DFT results

## WSeS (tungsten sulfoselenide), atomically thin sheet
PBE results
remark: doubtful: it includes the strain energy of another functional's geometry
alloy formation energy referenced to the corresponding WSe₂ and WS₂ sheets: -1.422 meV/atom